Calculated properties

Na2LiTl2Br5 (C2/m)
functional: HSEsol
remark: doubtful: the cell and its end members may not have kept one structure
formation energy referenced to the C2/m phases of Na3Tl2Br5 and Li3Tl2Br5: 20.36 meV per atom